Calculated properties

[r2SCAN] AgZn3Al [Cm] (remark: metallic, and in good metals electrons carry most of the heat): bulk over shear modulus = 3.42, longitudinal sound speed = 4.24 km/s, transverse sound speed = 1.94 km/s, mean sound speed = 2.19 km/s, Debye temperature = 264 K, minimum lattice thermal conductivity = 0.74 W/(m K)
[r2SCAN+rVV10] Ba3PTe [P21/m] (remark: metallic, and in good metals electrons carry most of the heat): bulk over shear modulus = 2.28, longitudinal sound speed = 3.17 km/s, transverse sound speed = 1.67 km/s, mean sound speed = 1.86 km/s, Debye temperature = 158 K, minimum lattice thermal conductivity = 0.29 W/(m K)
[r2SCAN+rVV10] Ba8Rh3Pt [R-3m] (remark: metallic, and in good metals electrons carry most of the heat): bulk over shear modulus = 1.96, longitudinal sound speed = 2.02 km/s, transverse sound speed = 1.11 km/s, mean sound speed = 1.24 km/s, Debye temperature = 107 K, minimum lattice thermal conductivity = 0.20 W/(m K)
[r2SCAN] Ca3Pd7Al2 [R-3m] (remark: metallic, and in good metals electrons carry most of the heat): bulk over shear modulus = 2.46, longitudinal sound speed = 4.79 km/s, transverse sound speed = 2.46 km/s, mean sound speed = 2.76 km/s, Debye temperature = 311 K, minimum lattice thermal conductivity = 0.78 W/(m K)
[r2SCAN+U] SrLa2Cr2O7 [I4/mmm]: bulk over shear modulus = 1.78, longitudinal sound speed = 6.82 km/s, transverse sound speed = 3.87 km/s, mean sound speed = 4.30 km/s, Debye temperature = 548 K, minimum lattice thermal conductivity = 1.5 W/(m K)
[r2SCAN] Pb3O4 [Pbam]: bulk over shear modulus = 1.81, longitudinal sound speed = 2.82 km/s, transverse sound speed = 1.59 km/s, mean sound speed = 1.77 km/s, Debye temperature = 205 K, minimum lattice thermal conductivity = 0.50 W/(m K)
[r2SCAN] SrFeGe3 [I4mm] (remark: metallic, and in good metals electrons carry most of the heat): bulk over shear modulus = 1.84, longitudinal sound speed = 4.45 km/s, transverse sound speed = 2.50 km/s, mean sound speed = 2.78 km/s, Debye temperature = 305 K, minimum lattice thermal conductivity = 0.72 W/(m K)
[r2SCAN+rVV10] Sr2La4Sb3N2 [I4/mmm] (remark: metallic, and in good metals electrons carry most of the heat): bulk over shear modulus = 1.85, longitudinal sound speed = 4.22 km/s, transverse sound speed = 2.36 km/s, mean sound speed = 2.63 km/s, Debye temperature = 253 K, minimum lattice thermal conductivity = 0.52 W/(m K)
[r2SCAN] CaRh2GaGe [P4/nmm] (remark: metallic, and in good metals electrons carry most of the heat): bulk over shear modulus = 3.13, longitudinal sound speed = 4.96 km/s, transverse sound speed = 2.35 km/s, mean sound speed = 2.64 km/s, Debye temperature = 301 K, minimum lattice thermal conductivity = 0.79 W/(m K)
[r2SCAN] La2(HPO3)3·2H2O [P-1]: bulk over shear modulus = 2.21, longitudinal sound speed = 4.52 km/s, transverse sound speed = 2.40 km/s, mean sound speed = 2.68 km/s, Debye temperature = 353 K, minimum lattice thermal conductivity = 1.0 W/(m K)
[r2SCAN] Ag6Au3In2 [C2/m] (remark: metallic, and in good metals electrons carry most of the heat): bulk over shear modulus = 4.49, longitudinal sound speed = 3.38 km/s, transverse sound speed = 1.40 km/s, mean sound speed = 1.58 km/s, Debye temperature = 180 K, minimum lattice thermal conductivity = 0.50 W/(m K)
[r2SCAN] TiCrIr2B2 [P-62m] (remark: metallic, and in good metals electrons carry most of the heat): bulk over shear modulus = 1.70, longitudinal sound speed = 6.21 km/s, transverse sound speed = 3.56 km/s, mean sound speed = 3.96 km/s, Debye temperature = 526 K, minimum lattice thermal conductivity = 1.5 W/(m K)
[r2SCAN+U] CoFeP2O7 [P1]: bulk over shear modulus = 2.31, longitudinal sound speed = 7.03 km/s, transverse sound speed = 3.68 km/s, mean sound speed = 4.12 km/s, Debye temperature = 552 K, minimum lattice thermal conductivity = 1.6 W/(m K)
[r2SCAN] Ni2Cu3Zn2 [P-1] (remark: metallic, and in good metals electrons carry most of the heat): bulk over shear modulus = 2.90, longitudinal sound speed = 5.16 km/s, transverse sound speed = 2.51 km/s, mean sound speed = 2.82 km/s, Debye temperature = 371 K, minimum lattice thermal conductivity = 1.1 W/(m K)
[r2SCAN] Hf3Zr3IrSb2 [P-62m] (remark: metallic, and in good metals electrons carry most of the heat): bulk over shear modulus = 1.82, longitudinal sound speed = 4.61 km/s, transverse sound speed = 2.60 km/s, mean sound speed = 2.89 km/s, Debye temperature = 310 K, minimum lattice thermal conductivity = 0.71 W/(m K)
[r2SCAN] LaYB12 [P4/mmm] (remark: metallic, and in good metals electrons carry most of the heat): bulk over shear modulus = 1.60, longitudinal sound speed = 8.82 km/s, transverse sound speed = 5.15 km/s, mean sound speed = 5.71 km/s, Debye temperature = 789 K, minimum lattice thermal conductivity = 2.3 W/(m K)